Calculated properties

* Mg$_6$SSe$_4$Te [C2/m]: DFT (PBEsol) isotropic aggregate V$_P$ 5.376 km s⁻¹, polycrystalline shear wave velocity 3.200 km s⁻¹, Debye temperature Θ$_D$ from the average sound velocity 384.4 K
* FeCoPd2AsP [I212121]: DFT (PBEsol) isotropic aggregate V$_P$ 5.322 km s⁻¹, polycrystalline shear wave velocity 2.350 km s⁻¹, Debye temperature Θ$_D$ from the average sound velocity 336.8 K
* Co$_2$GaGe [Fm$\bar{3}$m]: SevenNet-0 (machine-learned potential) isotropic aggregate V$_P$ 5.291 km s⁻¹, polycrystalline shear wave velocity 2.172 km s⁻¹, Debye temperature Θ$_D$ from the average sound velocity 319.4 K
* NbNi$_4$Ti$_3$ [I4mm]: DFT (PBEsol) isotropic aggregate V$_P$ 5.917 km s⁻¹, polycrystalline shear wave velocity 2.908 km s⁻¹, Debye temperature Θ$_D$ from the average sound velocity 410.0 K
* Pd$_4$PtRuSc$_8$Zn$_2$ [C2/m]: DFT (PBEsol) isotropic aggregate V$_P$ 4.955 km s⁻¹, polycrystalline shear wave velocity 2.491 km s⁻¹, Debye temperature Θ$_D$ from the average sound velocity 321.3 K
* TiTaFeCo [F-43m]: MACE-MPA-0 (machine-learned potential) isotropic aggregate V$_P$ 4.943 km s⁻¹, polycrystalline shear wave velocity 2.265 km s⁻¹, Debye temperature Θ$_D$ from the average sound velocity 316.6 K